Computed values

Calculations on Mo8Rh4Al3Ni [I4/mmm, tetragonal] with HSE06 hybrid DFT (remark: doubtful: it includes the strain energy of another functional's geometry) yield a ΔH_mix relative to Mo2RhAl (P4/mmm) and Mo2RhNi (P4/mmm) of -10.73 meV per atom.